## HfTe$_{4}$ (P4/mcc)
r2SCAN+rVV10 results
formation energy from the elements: -0.58 eV atom⁻¹

## Ba2CuNi3P8 (P-4m2)
PET-OMat-S (machine-learned potential) results
formation energy from the elements: -0.61 eV atom⁻¹

## Mn$_{3}$Ge$_{2}$ (R$\bar{3}$m)
r²SCAN results
remark: doubtful
formation energy from the elements: -0.08 eV atom⁻¹

## TaW2S3Se3 (Cm), sheet, 1 layer
r²SCAN results
remark: doubtful: it includes the strain energy of another functional's geometry
formation energy from the elements: -0.84 eV atom⁻¹

## ordered Hf$_{2.5}$Zr$_{0.5}$Fe (Cm)
GGA-PBEsol results
formation energy from the elements: -0.16 eV atom⁻¹

## Hg3CdSeSTe2 (Pm)
GGA-PBEsol results
formation energy from the elements: -0.21 eV atom⁻¹

## Hf$_{3}$S$_{2}$Se$_{3}$Te (Cm), two-dimensional (2D) nanosheet, 1L
optB86b-vdW results
remark: doubtful: it includes the strain energy of another functional's geometry
formation energy from the elements: -1.30 eV atom⁻¹

## CrB-type VB
PET-OMAD-S (machine-learned potential) results
formation energy from the elements: -0.90 eV atom⁻¹
measured: formation enthalpy = -138.49 kJ/mol, or -0.71768 eV/atom (298 K)

## ordered Mg$_{0.5}$Cd$_{0.125}$Hg$_{0.125}$Zn$_{0.25}$Se (Pm)
r²SCAN results
formation energy from the elements: -1.05 eV atom⁻¹

## V$_{5}$MnRu$_{6}$ (Cmmm)
r²SCAN results
remark: not the ground state; doubtful: it includes the strain energy of another functional's geometry
formation energy from the elements: -0.32 eV atom⁻¹

## Cs2CuAuI6 (I4/mmm)
r2SCAN+D4 results
remark: doubtful: it includes the strain energy of another functional's geometry
formation energy from the elements: -1.02 eV atom⁻¹

## Sc$_{3}$NiAu$_{2}$ (P$\bar{3}$m1)
HSE results
remark: doubtful: it includes the strain energy of another functional's geometry
formation energy from the elements: -0.71 eV atom⁻¹

## TlCdF$_{2}$Cl (P4mm)
DFT-LDA results
formation energy from the elements: -1.89 eV atom⁻¹

## CdHgOSe (Pca2$_{1}$)
r2SCAN+rVV10 results
remark: doubtful: it includes the strain energy of another functional's geometry
formation energy from the elements: -0.64 eV atom⁻¹

## ordered Al$_{0.5}$Ga$_{0.5}$SnTe (P2/m)
DFT-LDA results
remark: doubtful: it includes the strain energy of another functional's geometry
formation energy from the elements: -0.12 eV atom⁻¹

## CsGaH$_{4}$ (Pnma)
HSE results
remark: doubtful: two programs disagree under PBEsol
formation energy from the elements: -0.24 eV atom⁻¹

## Ag$_{4}$Cu (C2/c)
PET-OMat-S (machine-learned potential) results
formation energy from the elements: 0.06 eV atom⁻¹

## ScNiCu (I4mm)
PET-OMat-S (machine-learned potential) results
formation energy from the elements: -0.31 eV atom⁻¹

## Cu$_{2}$Mo$_{2}$O$_{7}$ (P$\bar{1}$)
r2SCAN+rVV10 results
remark: doubtful: it includes the strain energy of another functional's geometry
formation energy from the elements: -1.67 eV atom⁻¹

## Zr$_{2}$NiCu (P2$_{1}$/m)
DFT-LDA results
remark: doubtful: it includes the strain energy of another functional's geometry
formation energy from the elements: -0.29 eV atom⁻¹

## Ag5Al2 (I4/mmm)
DFT-LDA results
remark: doubtful: it includes the strain energy of another functional's geometry
formation energy from the elements: -0.08 eV atom⁻¹

## Ag$_{3}$SeF$_{2}$ (Immm)
HSE results
remark: doubtful: it includes the strain energy of another functional's geometry
formation energy from the elements: -0.75 eV atom⁻¹

## ordered In$_{0.6}$Al$_{0.2}$Ga$_{0.2}$P (C222$_{1}$)
HSE results
formation energy from the elements: -0.42 eV atom⁻¹

## Ba$_{3}$CaMg (Cmcm)
SCAN+rVV10 results
remark: doubtful: it includes the strain energy of another functional's geometry
formation energy from the elements: 0.05 eV atom⁻¹

## NbRuPt$_{2}$ (P4/mmm)
DFT-LDA results
formation energy from the elements: -0.56 eV atom⁻¹

## AcOBr (P4/nmm)
HSE results
formation energy from the elements: -3.18 eV atom⁻¹

## HfTiCrSi2 (Cmmm)
r²SCAN results
formation energy from the elements: -0.59 eV atom⁻¹

## Hf$_{6}$Ta$_{2}$Si$_{2}$GeC (C2)
PET-MAD-S 1.6 (machine-learned potential) results
formation energy from the elements: -0.52 eV atom⁻¹

## Fe$_{4}$Pt$_{3}$Ni (P4/mmm)
GGA-PBEsol results
formation energy from the elements: -0.14 eV atom⁻¹

## antifluorite Li$_{2}$S
r²SCAN results
remark: doubtful: it includes the strain energy of another functional's geometry
formation energy from the elements: -1.54 eV atom⁻¹
measured: formation enthalpy = -441 kJ/mol (298 K)

## Na$_{2}$ZnPH (P2$_{1}$/m)
HSE results
formation energy from the elements: -0.38 eV atom⁻¹

## Ca$_{2}$SiO$_{4}$ (C2/c)
r2SCAN+rVV10 results
remark: doubtful: it includes the strain energy of another functional's geometry
formation energy from the elements: -3.32 eV atom⁻¹
measured: Ca2SiO4 (phase not stated): formation enthalpy = -539 kcal/mol (298 K)